Computed values

Pb2CuGaO4 (P21/c) by r²SCAN+U → shear modulus 22 GPa, Young's modulus 57 GPa
In4 K1 Sn1 Te6 (No. 164) by r²SCAN+rVV10 → shear modulus 18 GPa, Young's modulus 46 GPa
Cu2 Ga1 Li1 S4 (No. 82) by r2SCAN meta-GGA → shear modulus 12 GPa, Young's modulus 34 GPa
Ba2 O6 Pb1 Ti1 (No. 99) by r2SCAN meta-GGA → shear modulus 78 GPa, Young's modulus 194 GPa
Ga1 Ir1 W1 (No. 216) by r2SCAN meta-GGA → shear modulus 87 GPa, Young's modulus 231 GPa
La2 O2 P2 Si1 (No. 72) by r2SCAN meta-GGA → shear modulus 33 GPa, Young's modulus 84 GPa
SnBi8Se (R3m) by r²SCAN+rVV10 → shear modulus 18 GPa, Young's modulus 45 GPa
4H-SiC (No. 186) by r2SCAN meta-GGA → shear modulus 202 GPa, Young's modulus 468 GPa; vs lab value: Young's modulus = 480 GPa (4H, single crystal, 298 K, p-type layer, doubly-clamped beams, resonant beam frequency); SiC (α, P63mc): shear modulus = 191 GPa (ceramic, extrapolated to zero porosity)
Ag1 Te1 Tl1 (No. 62) by r²SCAN+rVV10 → shear modulus 12 GPa, Young's modulus 32 GPa
Mg1 Te2 (No. 58) by r2SCAN meta-GGA → shear modulus 20 GPa, Young's modulus 51 GPa
Pd2PtCdIn2 (Pmc21) by r2SCAN meta-GGA → shear modulus 27 GPa, Young's modulus 77 GPa
Bi1 O3 Rb1 Sr1 (No. 198) by r2SCAN meta-GGA → shear modulus 10 GPa, Young's modulus 26 GPa
Be2 Co2 Si1 (No. 139) by DFT (PBEsol) → shear modulus 74 GPa, Young's modulus 199 GPa
Ir1 S4 Th6 (No. 63) by r2SCAN meta-GGA → shear modulus 39 GPa, Young's modulus 105 GPa
Be13 Li1 Lu1 Pt3 (No. 44) by r2SCAN meta-GGA → shear modulus 133 GPa, Young's modulus 307 GPa
As1 Cu1 S2 (No. 62) by r2SCAN meta-GGA → shear modulus 27 GPa, Young's modulus 66 GPa